Calculated properties

Calculations on the vacancy–C complex (V_{Si}–C_{Si}) in 4H-SiC [P6_3mc, #186] (hh configuration (hexagonal Si site + hexagonal Si site), total magnetic moment 1 μB for q = +1 and 0 μB for q = 0) with r²SCAN (remark: the same atoms are lower as another defect; may be a broken-symmetry spin state; the spin is unsure; this method missed its lab check) yield a transition level above valence band (+1/0) of 0.03 eV and a transition level below conduction band (+1/0) of 2.58 eV.

With GGA-PBEsol, we obtain for Ti-for-Si substitution at the Σ9 (221)[1-10] symmetric tilt grain boundary in CaF2-structured CoSi2 (solute concentration at the boundary of 1 atom/1.27 nm²) (remark: not checked against measurements) a Rice-Wang change in the work of separation per solute atom (negative if embrittling) (solute at its most stable site on either fracture surface) of 1.12 eV.

With r²SCAN+rVV10, we obtain for an O vacancy near the interface of GeO2 on Ge(001) (1.9 Å into the amorphous GeO2 from interface 1, total charge 0, reaction: Ge-Ge + H2O → Ge-OH + H-Ge) (remark: one path at one site in one model; may include a change elsewhere in the stack; not checked against measurements) a forward barrier of 1.64 eV.

With HSE06, we obtain for the Li–Fe complex (Li_{Ga}–Fe_{Ga}) in gallium nitride GaN (charge -2, spin 5/2, about Cs symmetry, nucleus: Li with 4 N at 2.03 to 2.08 Å, part of the defect, 3.13 Å from the atom with the most spin) a principal ⁷Li hyperfine value (smallest in size) of -0.03 MHz, a principal ⁷Li hyperfine value (middle in size) of -0.31 MHz and a principal ⁷Li hyperfine value (largest in size) of 2.67 MHz.

With r²SCAN, we obtain for Y at the Σ7 [-111] symmetric tilt boundary with a (321) boundary plane in bcc Mo (solute concentration at the boundary of 1 atom/0.93 nm²) (remark: not checked against measurements) a free-surface segregation energy from a substitutional site in bulk Mo (negative if bound) (solute at its most stable site on either fracture surface) of -3.17 eV.

With LAK on r²SCAN geometries, we obtain for an O atom (bonded to 2 In and 2 Zn; 3.36 Å from the defect) at an O vacancy holding two H (charge +2; as one H on metal and a hydroxyl; the missing O was bonded to 2 In and 1 Zn; nearest metals Zn at 1.9 Å, In at 2.0 Å, In at 2.0 Å, In at 3.2 Å and Zn at 3.9 Å) in amorphous In-Zn oxide (In:Zn = 1:2) (remark: such values missed their lab check; a learned potential made the glass) a quadrupole coupling C_Q of ¹⁷O of 1.71 MHz.

With G0W0@ωB97X-D3(BJ)//ωB97X-D3(BJ), we obtain for gaseous Cu(acac) (name: (acetylacetonato)copper) (remark: not checked against measurements) a binding energy of occupied level 19 (counted from the highest, with levels of like energy grouped) of 22.4 eV, a binding energy of occupied level 20 (counted from the highest, with levels of like energy grouped) of 23.8 eV, a binding energy of occupied level 21 (counted from the highest, with levels of like energy grouped) of 24.5 eV and a binding energy of occupied level 22 (counted from the highest, with levels of like energy grouped) of 31.3 eV.

With r²SCAN+rVV10 on r²SCAN geometries, we obtain for the recoil ejection of Cl from the surface of initially bare α-Al2O3(0001), then modified (added HCl: 0.7 per nm²) (outward normal impulse on an outermost chlorine atom bound to 1 surface aluminum atom, 1.37 nm² simulation cell at 0 K) (remark: not checked against measurements) a frozen-atom removal energy (to take neutral Cl far away with every atom frozen) of 5.64 eV.

Calculations on the etch step (*Ge)SiCl3 → *GeCl + SiCl2(g) (SiCl2 leaving) on Ge(111), with one H on each top Ge atom (1.25 nm² cell) with r²SCAN+rVV10 (remark: the saddle covers only part of the step) yield a zero-point correction to the activation barrier of -0.04 eV.

With harmonic transition-state theory on RPBE//rev-vdW-DF2, we obtain for the surface reaction CH3CH2I(ads) → C2H5(ads) + I(ads) on Cp-covered Ru(0001) (1.9 Cp nm⁻²) (cell cross-section 1.59 nm^2) (remark: further bonds break past the saddle) a log10 of the forward rate constant in s⁻¹ (200 °C) of 11.9, a log10 of the forward rate constant in s⁻¹ (300 °C) of 12.1, a log10 of the forward rate constant in s⁻¹ (400 °C) of 12.2 and a log10 of the backward rate constant in s⁻¹ (300 °C, per site at unit coverages) of 2.5.

Calculations on the vacancy–N complex (V_{La}–N_{O}) in hexagonal La2O3 (charge +4, at a 4-fold site of O, C1 symmetry, local vibrational mode: the 2nd highest of 6) with r²SCAN (remark: its lab check passed, but had no case like this) yield an isotope shift of the harmonic wavenumber (¹⁵N in place of ¹⁴N at the defect's N) of -30.6 cm-1.

Calculations on the Ta–N complex (Ta_{Hf}–N_{O}) in ordered Hf0.5Zr0.5O2 [Pc, #7] (polar orthorhombic phase, Hf and Zr in alternate (001) planes, charge -1, spin 1/2, on the O site with 2 Hf and 2 Zr at a mean 2.19 Å, about C1 symmetry, nucleus: Zr with 6 O at 2.07 to 2.28 Å and 1 N at 2.09 Å, 3.42 Å from the atom with the most spin) with HSE06 (remark: not checked against measurements) yield a quadrupole coupling eQVzz/h of ⁹¹Zr of 28.7 MHz and a field-gradient asymmetry η of 0.60.

With LAK on r²SCAN geometries, we obtain for an O atom (bonded to 3 Zn; 3.63 Å from the defect) at an O vacancy (charge +2; the missing O was bonded to 2 Ga and 1 Zn; nearest metals Ga at 1.6 Å, Ga at 2.0 Å, Zn at 2.4 Å, Ga at 3.3 Å and Zn at 3.3 Å) in amorphous indium gallium zinc oxide with an atomic ratio of In:Ga:Zn = 1:3:6 (remark: such values missed their lab check; a learned potential made the glass; includes a lasting rearrangement of the glass) a quadrupole coupling C_Q of ¹⁷O of 3.49 MHz.

Calculations on the band of the bend of OH bonded to Si (mixed with the motion of the slab's own bonds; the lower in wavenumber of 2 such; one mode per cell) at the reacting site before the step O-H* + SiPh(OMe)3 → O-SiPh(OMe)2* + MeOH on amorphous SiO2 with 4.1 OH per nm² (1.5 nm² cell) with r²SCAN+rVV10 (remark: such values missed their lab check in r2SCAN+rVV10; one small patch, and a learned potential made the glass; less sure, as it couples to atoms that were held) yield a harmonic wavenumber of 830 cm-1.

Calculations on the reaction Ni(iPr-amd)2* → Ni(CH3CH(CH3)NC(CH2)NCH(CH3)CH3)(iPr-amd)* + H* on Ni/Si-terminated NiSi(111) precovered with 0.6 iPr-amd per nm² (1.54 nm² cell, iPr-amd: N,N'-diisopropylacetamidinate) with r²SCAN+rVV10//rev-vdW-DF2 (remark: the same calculation in rev-vdW-DF2 missed its lab check on clean surfaces' barriers; the surface itself rearranges) yield an activation barrier from the adsorbed reactant of 1.24 eV.

With r²SCAN+rVV10, we obtain for the etch step SF6(g) → F (on 1 Hf) + SF5 (on 1 Hf and 1 O) (SF6 breaking its S-F bond) on amorphous HfO2 with an unpassivated surface (1.19 nm^2 surface supercell) (remark: one patch of a glass that a learned potential made) a Bader charge of the reacting O atom at the transition state of -1.32 e, a Bader charge of the reacting Hf atom at the transition state of 2.75 e, a Bader charge of the reacting S atom at the transition state of 3.35 e and a Bader charge of the reacting F atom at the transition state of -0.71 e.

Calculations on an Al-on-N antisite defect (Al_{N}) in aluminum nitride AlN (spin state with total moment 2 μB for defect charge 0 and 1 μB for defect charge -1) with r²SCAN (remark: this method missed its lab check) yield a transition level above valence band (0/-1) of 3.49 eV and a transition level below conduction band (0/-1) of 1.42 eV.

With rev-vdW-DF2, we obtain for an ordered monolayer of the carboxylic acid C13H23F3O2 (R-COOH → RCOO* + ½ H2, R = 12,12,12-trifluorododecyl) on bare (110)-oriented tungsten surface (surface density 4.72 molecules per nm², 1 in each cell) (remark: this kind of calculation missed its lab check; such changes were mostly too negative; a carboxylate has bent over, and binds through its carbon too) a change in work function on coating of 0.26 eV.

With ωB97M-V/SMD//B3LYP-D4, we obtain for neutral Ga–N bond hydrolysis in GaF2(H2O)–NHGa(OH)2(H2O) (GaN cluster model) in water (hydrolysis in pure water, 3 additional explicit water molecules) (remark: this method missed its lab check; the change with temperature is unreliable; the metal has fewer neighbors than in many solids, so may react far more easily than its film; the metal may hold too few waters; ωB97M-V's barriers on metals are below measured ones; forms with a further bridge, which can be much lower, were left out) a Gibbs energy barrier at 80 °C (largest rise from the reactants or any minimum reached first) of 58.5 kJ/mol, a log10 of the Eyring rate per bond in s⁻¹ (80 °C, in pure water) of 4.2, a Gibbs energy barrier at 160 °C (largest rise from the reactants or any minimum reached first) of 73.2 kJ/mol and a log10 of the Eyring rate per bond in s⁻¹ (160 °C, in pure water) of 4.1.

Calculations on the Ti–C complex (Ti_{Si}–C_{Si}) in beta-Si3N4 [P6_3/m, #176] (charge +1, spin 1/2, about C1 symmetry, nucleus: Ti with 4 N at 1.85 to 1.97 Å, part of the defect, 3.33 Å from the atom with the most spin) with HSE06 yield a net spin on the atom (in its Voronoi cell) of -0.003 electrons and a net d spin on the atom (in its PAW sphere) of -0.002 electrons.

Calculations on a Ga atom (with a share of the trapped electrons; neighbours O at 1.89, 1.89 and 1.96 Å; nearest metal Ga at 2.66 Å; 1.53 Å from the defect) at an O vacancy (charge 0; the missing O was bonded to 3 Ga; nearest metals Ga at 1.5 Å, Ga at 1.6 Å, Ga at 2.4 Å, In at 3.4 Å and Ga at 3.4 Å) in a-In-Ga-O (cation ratio In:Ga = 1:1) with r²SCAN (remark: not checked against measurements; a learned potential made the glass; with the core hole its sign may differ) yield an initial-state Ga 1s binding-energy shift (relative to its element's mean in the defect-free film) of 0.06 eV and an initial-state Ga 1s binding-energy shift (relative to the same atom without the defect) of 0.15 eV.

Calculations on the Li–Fe complex (Li_{Ga}–Fe_{Ga}) in β-Ga2O3 (charge +1, spin 3, on the Ga site with 4 O at a mean 1.84 Å and the Ga site with 6 O at a mean 2.00 Å, about C1 symmetry, nucleus: Ga with 4 O at 1.82 to 1.90 Å, 5.42 Å from the atom with the most spin) with DD-PBE0 on HSE06 geometries (remark: the isotropic part lacks core polarization) yield an isotropic ⁶⁹Ga hyperfine coupling a of -13.3 MHz and an axial ⁶⁹Ga hyperfine coupling b (A∥ = a + 2b) of 0.21 MHz.

With HSE06, we obtain for interstitial O in cubic Y2O3 [Ia-3] (net spin 1 μB at charge -1 and 0 μB at charge -2) (remark: one charge is never the lowest (negative U); such energies were too low in their lab check) a vertical emission energy if radiative (electron capture at charge -1) of 2.30 eV and a vertical photoionization energy (electron release from charge -2) of 5.25 eV.

Calculations on Nb adatom on freestanding 1H-MoS2 (monolayer) with one Mo atom substituted by Re with rev-vdW-DF2 on r²SCAN+rVV10 geometries (remark: not checked against measurements; assumes that the spin changes freely; a lower state that displaces an atom of the sheet isn't counted) yield a barrier to pass through the sheet from its deepest site of 2.84 eV.

Calculations on C on O's site next to Cl on O's site in monoclinic ZrO2 [P21/c] (in its lowest form at each charge) with HSE06 (remark: the supercell may bias an open shell's anisotropy; unreliable, as a carrier is only weakly bound; not checked against measurements) yield a change in formation energy at a hydrostatic volume change of -1.5% (charge -2, Fermi level at the valence band top) of 223 meV, a change in formation energy at a hydrostatic volume change of +1.5% (charge -2, Fermi level at the valence band top) of -221 meV, a change in formation energy at +2% biaxial strain in the (001) plane (charge -2, Fermi level at the valence band top) of -740 meV, a change in formation energy at -1% strain under uniaxial stress along [100] (charge -2, Fermi level at the valence band top) of 126 meV and a change in formation energy at +1% strain under uniaxial stress along [100] (charge -2, Fermi level at the valence band top) of -132 meV.

With transition-state theory with Eckart tunneling on ωB97M-V//ωB97X-D3(BJ), we obtain for the gas-phase silylation Zr(N(CH3)2)4 + Si2H6 → Zr(N(CH3)2)3(SiH3) + SiH3N(CH3)2 (remark: not checked against measurements) a log10 of the reaction probability per collision (100 °C, high-pressure limit) of -13.8, a log10 of the reaction probability per collision (200 °C, high-pressure limit) of -12.4, a log10 of the reaction probability per collision (300 °C, high-pressure limit) of -11.4 and a log10 of the reaction probability per collision (400 °C, high-pressure limit) of -10.7.

With RPBE, we obtain for scandium interfacial diffusion at the coincidence-lattice interface of Rh(111) against Al-terminated Al2O3(0001) in its α phase (3:1 coincidence cell, rotation angle 30°, Al2O3 strained by -2.2% and -2.2%) (remark: the same calculation in r2SCAN missed its lab check; an idealized interface; the cell's two interfaces act on each other across the thin layer) a migration barrier of the pair of substitutional Sc and a vacancy on Rh sites (along [-101]) of 1.82 eV and a migration barrier of the pair of substitutional Sc and a vacancy on Rh sites (along [1-21]) of 1.82 eV.

Calculations on SiHCl3 at Si-terminated MoSi2(112) (tetragonal polymorph) precovered by 8.1 CO per nm² (cell cross-section 1.24 nm^2) with r²SCAN+rVV10//rev-vdW-DF2 (remark: the same calculation in rev-vdW-DF2 missed its lab check on clean surfaces; the surface itself rearranges; the layer rearranges into a lower form than its reference; an adsorbed state may be short-lived; the layer has a lower arrangement that the search missed; may include a further rebuilding of the surface) yield an adsorption energy (negative if bound) of -0.43 eV and a change in adsorption energy from the clean surface (positive if weaker) of -0.02 eV.

Calculations on an ordered monolayer of the thiol C6H6S (R-SH → RS* + ½ H2, R = phenyl) on bare (0001)-oriented titanium surface (surface density 3.85 molecules per nm², 2 in each cell) with r²SCAN+rVV10 on rev-vdW-DF2 geometries (remark: this kind of calculation missed its lab check; r2SCAN+rVV10's magnetism here may be an artefact; such changes were mostly too negative; a ring has leant over, and binds through its carbons; a packing with broken molecules is lower, so the layer may not last; without spin, though the layer may be magnetic) yield a change in work function on coating of -1.71 eV.

Calculations on Cu on Ba's site in tetragonal BaTiO3 [P4mm] with DD-RSH-CAM (remark: the perfect host is probably unstable at 0 K; less sure for a partly filled d or f shell; this method missed its lab check) yield a transition level below conduction band (0/-1) of 0.35 eV.

Calculations on an O atom (bonded to 1 In and 2 Ga; 3.48 Å from the defect) at interstitial H (charge +1; as a hydroxyl; nearest metals Ga at 2.4 Å, In at 2.7 Å, Ga at 3.0 Å, Zn at 3.1 Å and Ga at 3.4 Å) in amorphous In-Ga-Zn oxide (In:Ga:Zn = 1:4:1) with HSE06 on r²SCAN geometries (remark: such values missed their lab check; a learned potential made the glass) yield a quadrupole coupling C_Q of ¹⁷O of 7.14 MHz.

With DLPNO-CCSD(T)/CBS//B3LYP-D4 plus ωB97M-V/SMD solvation, we obtain for the aqueous-phase reaction between HF and Si(NH2)(SiH3)2(NHSiH3) forming SiH3(NH2) and SiF(NH2)(SiH3)2 (undissociated solutes at 1 mol L⁻¹ in pure water, no explicit solvent molecules) (remark: checked against only a few measurements; the continuum hydrates HF too weakly) a Gibbs energy of reaction at 25 °C of -71.4 kJ/mol.